DFT results

Task: estimate the PET-OMAD-S (machine-learned potential) result for Pb3S2Se in I4/mmm, no. 139 (remark: without LO-TO splitting).
Answer: highest phonon wavenumber at q = 0 (without LO–TO splitting) 177 cm⁻¹

Task: estimate the PBE result for Ag2TiMoO6 in P4/mmm, no. 123 (remark: without LO-TO splitting).
Answer: highest phonon wavenumber at q = 0 (without LO–TO splitting) 728 cm⁻¹